Computed values

## Fe₂Pt in Fd3̄m, Ir_Pt defect, 1/8 substitution
rMS-RPBEl results
average DOS within approximately ±0.4 eV of the Fermi level: 0.644 states/eV per atom
spin polarization near EF: -16.40 %
maximum local spin moment: 2.760 μB

## Sn₃P₄ in R3̄m, (112̄0) slab, film 4.1 angstroms in thickness
AM05 results
remark: doubtful
average DOS within approximately ±0.2 eV of the Fermi level: 0.404 states/eV per atom

## RbLiCdS₂ in C2/m
HSE results
unit-cell parameter a: 13.33 Å
lattice parameter b: 4.245 Å
lattice constant c: 9.355 Å
ρ_calc: 3.417 g/cc
average distance from each atom to its closest neighbor: 2.659 Å
β (conventional cell): 98.93 °

## A15 Cr₃Ir, Ga_Ir defect, 1/8 substitution
r²SCAN results
unit-cell parameter a: 4.606 Å
average distance from the impurity site to the 12 nearest atoms: 2.555 Å
lattice volume change on a per-atom basis: -0.348 %

## InAl₅As₄Sb₂ in P3m1, Sn_Al defect (site 4 of 5), 1/20 substitution
GGA-PBEsol results
substitutional energy: 1.1 eV

## kermesite (Sb₂OS₂), two-dimensional crystal, number of layers: 1
vdW-DF3-opt2 results
ionisation energy: 5.5 eV

## MnWO4 in P2/c
rSCAN results
theoretical max. energy gap near EF: 1.317 eV
theoretical E_LUMO − E_HOMO: 1.317 eV

## AuCu₅Sn₄Bi₂ in P3m1, neutral V_Sn defect (site 2 of 4), relative to the pure elements, supercell of 36 atoms
MACE-MPA-0 (machine-learned potential) results
formation energy E_f: 1.0 eV